DFT results

Q: What does hybrid DFT (HSE06) give for Co on La's site in hexagonal La2O3 (P-3m1)?
A: The shortest Co–O separation, defect charge +4 is 1.77 Å, the distance of the Co atom from the lattice site, charge +4 is 1.00 Å, the shortest Co–O separation, defect charge +3 is 1.77 Å, the distance of the Co atom from the lattice site, charge +3 is 0.76 Å, the shortest Co–O separation, defect charge +1 is 1.78 Å and the distance of the Co atom from the lattice site, charge +1 is 0.83 Å.